Formula, Space group, System, Functional, Remark, Result, experiment
GaAl2F9, "P4/mmm, No. 123", -, PBEsol, -, unit-cell parameter a 3.709 angstrom; lattice parameter c 11.06 angstrom; calculated density 3.215 g/cc; mean NN distance 1.833 angstrom; minimum first-shell coordination distance d_min of Ga 1.855 angstrom; longest Ga–X distance (X = first-shell neighbor) 1.925 angstrom, -
WMo2Si6, "C222, No. 21", -4.5% (001) biaxial strain, PET-MAD-S 1.6 (machine-learned potential), -, energy difference ΔE with respect to the unstrained lattice 78.28 meV atom⁻¹; ⟨σ∥⟩ (tension positive) -24.18 GPa, -
Ca2NCl, P-3m1, -, PBEsol, -, enthalpy of formation -1.59 eV atom⁻¹, -
arsenic(III) telluride (As2Te3), -, ultrathin sheet, r2SCAN, -, directional harmonic mean hole mass ⟨1/mh*⟩⁻¹ 0.244 m₀, -
In2GaAlO6, Cm, -, SevenNet-l3i5 (machine-learned potential), without LO-TO splitting, highest phonon wavenumber at q = 0 (without LO–TO splitting) 685 cm⁻¹, -
niobium diselenide (NbSe2), -, ultrathin sheet, LDA, -, work function Φ 5.76 eV, -
In4Te2SeS, "P3m1, No. 156", -, LDA, doubtful, c44 10.17 GPa; νH 0.292, -
SnGeTe2, "R-3m, No. 166", -, r2SCAN, -, theoretical Eg (direct) 0.282 eV, -
SnGeSeTe, "Pm, No. 6", -, rev-vdW-DF2, -, average volume per atom 27.8 Å^3/atom, -
VSeTe, -, "sheet, -0.5% biaxial strain in its plane", PBE, -, mean NN distance 2.570 angstrom; thickness d from the bottommost to the topmost atom 3.545 angstrom; minimum first-shell coordination distance d_min of V 2.500 angstrom; longest V–X distance (X = first-shell neighbor) 2.713 angstrom, -
β-quartz silicon dioxide, -, +1% (11-20) biaxial strain, PBE+D3(BJ), -, theoretical Eg 5.59 eV, unstrained SiO2 (amorphous): band gap 8.9 eV (approximate)
In4AlP4As, "Imm2, No. 44", -, PBEsol, -, calculated density 4.580 g/cc; mean NN distance 2.507 angstrom; unit-cell parameter a 4.123 angstrom; lattice parameter b 4.134 angstrom; lattice parameter c 29.14 angstrom; average distance from the In site to its 4 nearest neighbors 2.550 angstrom, -
Ga3PSb2, "Imm2, No. 44", -, HSEsol, -, theoretical Eg (direct) 0.834 eV, -
LaFeS3, "Pm-3m, No. 221", -, PBEsol, -, unit-cell parameter a 4.505 angstrom; calculated density 5.283 g/cc; mean NN distance 2.439 angstrom, -
CuPt-ordered Ga2PAs, "R3m, No. 160", -, PBEsol, -, average volume per atom 21.8 Å^3/atom, -
W3MoS4Te4, "P3m1, No. 156", +2% (0001) biaxial strain, rev-vdW-DF2, -, theoretical Eg 0.00 eV, -
CuPt-ordered InGaAs2, "R3m, No. 160", -, PBEsol, -, unit-cell parameter a 4.160 angstrom; lattice parameter c 20.44 angstrom; calculated density 5.438 g/cc; mean NN distance 2.506 angstrom; minimum first-shell coordination distance d_min of In 2.587 angstrom; longest In–X distance (X = first-shell neighbor) 2.630 angstrom, -
GaAl2As3, "Imm2, No. 44", -, r²SCAN+rVV10, doubtful, me* 0.32 m₀, -
Sn5STe4, "I4/mmm, No. 139", -, AM05, -, bulk modulus B 49 GPa, -
In3AlGa2P3As3, "P31c, No. 159", -, PBE, -, bulk modulus B 56 GPa, -
NiCu2, Fm-3m, -, PBEsol, -, lowest zone-center optical phonon frequency (negative if imaginary) 191.9 cm⁻¹, -
BaCaHf2O6, "I-42m, No. 121", -, MACE-MPA-0+D3(BJ) (machine-learned potential), -, average volume per atom 13.8 Å^3/atom, -
AlGa2N3, P3m1, -, PET-OMat-S (machine-learned potential), without LO-TO splitting, highest phonon wavenumber at q = 0 (without LO–TO splitting) 735 cm⁻¹, -
HfSnO4, "Cmmm, No. 65", -, MACE-MPA-0 (machine-learned potential), -, energy difference ΔE with respect to the R-3m phase -125.2 meV atom⁻¹, -
ZrSnS4, -, ultrathin sheet, rVV10, -, ionization energy 6.68 eV, -
Cs4BiTaCl12, "R-3m, No. 166", +0.5% (0001) biaxial strain, PBE, -, average volume per atom 37.6 Å^3/atom, -
Ca2IrNiO6, "P2_1/c, No. 14", -, PBE+U, -, enthalpy of formation -2.13 eV atom⁻¹, -
Ni3SSe2, "P3m1, No. 156", -, r2SCAN, -, density of states within about 0.4 eV of the Fermi energy 0.784 states/eV per atom, -
MgZn4O5, "R3m, No. 160", -, MACE-MPA-0+D3(BJ) (machine-learned potential), without LO-TO splitting, highest phonon wavenumber at q = 0 (without LO–TO splitting) 566 cm⁻¹, -
FeNi2Se4, Fd-3m, on the lattice of FeNi2S4, PBEsol, -, mean NN distance 2.138 angstrom; average distance from the Se site to its 4 nearest neighbors 2.219 angstrom, -
CSi3, "P3m1, No. 156", -, rSCAN, -, density of states within about 0.2 eV of the Fermi energy 0.221 states/eV per atom; Fermi velocity averaged over the Fermi surface 5.629 10⁵ m/s, -
HfZrV2Si4, "Pmm2, No. 25", at a pressure of 2.5 GPa, r2SCAN, -, density of states within about 0.2 eV of the Fermi energy 0.429 states/eV per atom, -